Calculated properties

| formula | space group | case | lab value | functional | remark | result |
|---|---|---|---|---|---|---|
| InSO3H | No. 2 | - | - | vdW-DF-cx | - | hole effective mass (harmonic mean over directions) 1.927 m0 |
| (110)-oriented MoIr3Al2 surface | No. 123 | 8.1-Å-thick slab | - | LDA | - | density of states N(E) averaged over approximately EF ± 0.2 eV 0.713 states/eV per atom |
| HgSe | P42/mnm | Li substituting for Hg, 1 in 16 | undoped HgSe (F-43m): band gap 0.0 eV (zero-gap material) | HSE06 | - | theoretical maximum gap around the Fermi energy 0.277 eV; theoretical E_LUMO − E_HOMO 0.000 eV |
| TeAsCl | No. 156 | - | - | rVV10 | - | second-order elastic constant C13 22.80 GPa; second-order elastic constant C33 44.46 GPa; second-order elastic constant C44 19.35 GPa; ν_VRH 0.264 |
| (11-20)-oriented In2GeSTe2 surface | No. 156 | 6.2-Å-thick slab | - | PBEsol | - | ionization potential 4.3 eV |
| ordered Sr0.5Ca0.5N2 | No. 5 | Ba_Sr center, 1 out of 4 | - | PBEsol | - | density of states N(E) averaged over approximately EF ± 0.4 eV 0.448 states/eV per atom |
| (001)-oriented orthorhombic YPdAl surface | - | 15.3-Å-thick slab | - | HSE03 | doubtful: it includes the strain energy of another functional's geometry | E_surf 1.5 J/m^2 |
| ZrAuIn | No. 194 | neutral Zr_Au center, 36-atom supercell, elemental reference states | - | mBEEF | doubtful: it includes the strain energy of another functional's geometry | formation energy 1.8 eV |
| CaRhAl5 | No. 123 | Cd_Al center (12-fold site), 1 out of 20 | - | SOGGA11 | - | density of states N(E) averaged over approximately EF ± 0.4 eV 0.385 states/eV per atom |
| Sc4Ge2Sb | No. 122 | Ga_Sb center, 1 out of 4 | - | PET-OMat-S (machine-learned potential) | - | energy of substitution 0.8 eV |
| Chevrel-phase YMo6S8 | R-3 | neutral S vacancy (next to 4 Mo), 30-atom cell, from the pure elements | - | HSE06 | doubtful: it includes the strain energy of another functional's geometry | formation energy 3.4 eV |
| MoSi2-type Au2Al | I4/mmm | (101) surface, 15.6 Å film | - | vdW-DF | doubtful: it includes the strain energy of another functional's geometry | E_surf 1.0 J/m^2 |